First-principles data

gaseous Al(SiMe3)Cl2, name: dichloro(trimethylsilyl)aluminium
functional: binary-encounter-Bethe (BEB) theory on Hartree-Fock orbitals with an ωB97M-V threshold
remark: not checked against measurements
total electron-impact ionization cross section at the peak: 20.6 Å²
peak position of the electron-impact ionization cross section: 68 eV

AlCl2 adsorbed on the Ni(111) surface
functional: RPBE//rev-vdW-DF2
remark: the same calculation in rev-vdW-DF2 missed its lab check; some starts fell apart, so it may be short-lived
E_form (ref. Al(s), HCl(g), H2(g)): -2.89 eV

gaseous MoO2I2, name: diiododioxomolybdenum
functional: PBE0-D3(BJ)//ωB97X-D3(BJ)
remark: not checked against measurements
vertical IP: 9.79 eV
adiabatic ionization energy: 9.81 eV
adiabatic EA: 2.85 eV

the reaction Al(CH3CH(CH2)CH3)F* → AlF* + CH3CH(CH2)CH3* on Al-terminated Al3Ti(110)
functional: RPBE//rev-vdW-DF2
remark: this method puts whole depositions too far uphill
surface reaction energy ΔE, each adsorbate in its own cell: 0.53 eV